First-principles data

Formula; Space group; Theory; Remark; Magnetic moment per atom [Bohr magnetons per atom]
CaSn2As2; No. 166; rev-vdW-DF2; -; 0.00
Li2RhIn; F-43m; r2SCAN meta-GGA; -; 0.00
Pb2HoSbO6; No. 14; r2SCAN meta-GGA; 4f moments left out; 0.00
NaLiS; P4/nmm; vdW-DF3-opt2; -; 0.00